{"compound": "monoclinic CoFe5GeMn", "space_group": "P2/m", "system": "+2% (100) biaxial strain", "method": "HISS", "magnetization M [μB per atom]": 2.56}
{"compound": "tetragonal Co4Pt3Ti", "space_group": "I4/mmm", "system": "under 9 GPa pressure", "method": "WC", "magnetization M [μB per atom]": 0.64}
{"compound": "orthorhombic FeNi2Pd6", "space_group": "Fmmm", "system": "+2.4% biaxial strain parallel to (001), zero out-of-plane strain", "method": "BEEF-vdW", "magnetization M [μB per atom]": 0.73}
{"compound": "orthorhombic FeGe2Nb", "space_group": "Pmmn", "system": "uudd state", "method": "OFR2", "magnetization M [μB per atom]": 0.00}
{"compound": "Mn3PtNi2", "space_group": "Pmma", "method": "DFT-LDA", "magnetization M [μB per atom]": 2.06}
{"compound": "Mn3Fe3Pt2Ni2", "space_group": "P4mm", "system": "at 3 GPa", "method": "r²SCAN", "magnetization M [μB per atom]": 2.14}
{"compound": "trigonal Cs2H6MnNa", "space_group": "P-3m1", "system": "+3% (0001) biaxial strain", "method": "AM05+SOC", "magnetization M [μB per atom]": 0.20}
{"compound": "Cu2MnF6", "space_group": "C2/m", "method": "GGA-PBEsol", "magnetization M [μB per atom]": 0.33}